[rev-vdW-DF2 with spin-orbit coupling] single-layer WS₂ stacked on polar single-layer Al₂Se₃ with the α-In₂Se₃ structure, WS₂ (2×2) rotated 30° on the four-coordinate face of the polar monolayer (√3×√3), the latter strained to match and polarized toward the interface (remark: not checked against measurements): ΔEv (WS₂ edge minus polar-layer edge) = -1.158 eV, top of the WS₂ valence band referred to the vacuum level under the polar layer = -7.421 eV, CBM offset ΔE_CBM of WS₂ referenced to the polar layer = -0.922 eV, WS₂ CB edge vs. vacuum below the polar layer = -5.814 eV
[HISS] a stack of Hf0.5Zr0.5O2/SiO2 on Si(001), interface 2, the first interface of SiO2 with Hf0.5Zr0.5O2 (remark: one small model of the interface; the same calculation in HSE06 missed its lab check): valence band offset, EV(a-SiO₂) − EV(a-Hf₀.₅Zr₀.₅O₂) = -0.45 eV, conduction band edge offset between amorphous SiO₂ and amorphous Hf₀.₅Zr₀.₅O₂ (positive when the SiO₂ edge is lower) = -1.98 eV
[HSE06] stack of HfO2/nitrided SiO2 on Si(001), interface 2, the first interface of SiO2 with HfO2 (remark: one small model of the interface; this method missed its lab check): valence band offset, EV(a-SiO₂) − EV(a-HfO₂) = -0.31 eV, conduction band edge offset between amorphous SiO₂ and amorphous HfO₂ (positive when the SiO₂ edge is lower) = -1.60 eV
[optB86b-vdW] single-layer ZrSe₂ stacked on polar single-layer Ga₂Se₃ with the α-In₂Se₃ structure, commensurate 1×1 on 1×1 cell with the polar layer strained, its dipole moment away from ZrSe₂, contact on its octahedrally coordinated side (remark: not checked against measurements): ΔEv (ZrSe₂ edge minus polar-layer edge) = 0.342 eV, top of the ZrSe₂ valence band referred to the vacuum level under the polar layer = -4.583 eV, CBM offset ΔE_CBM of ZrSe₂ referenced to the polar layer = -0.362 eV, ZrSe₂ CB edge vs. vacuum below the polar layer = -4.217 eV